Calculations on the band of the bend of OH bonded to Hf and Si (one mode per cell) at the reacting site after the step O-H* + HfCp(NMe2)3 → O-Hf(NMe2)3* + CpH on alpha-cristobalite SiO₂ (101) surface carrying 4.9 × 10¹⁴ single silanols/cm² (1.6 nm² per periodic cell) with r²SCAN+rVV10 (remark: such values missed their lab check in r2SCAN+rVV10; the product may have lower forms) yield a harmonic vibrational frequency of 948 cm^-1 and a ν̃_harm with H replaced by ²H of 763 cm^-1.